First-principles data

- HfSnS3Se [P-1], P substituting for Se, 1 in 4: r²SCAN+D3(BJ)-ATM calculated maximum bandgap in the neighbourhood of the Fermi energy 0.430 eV, calculated electronic gap between occupied and empty levels 0.000 eV
- YGe2TaO8 [I-4m2]: DFT-HSE06 calculated maximum bandgap in the neighbourhood of the Fermi energy 5.369 eV, calculated electronic gap between occupied and empty levels 5.369 eV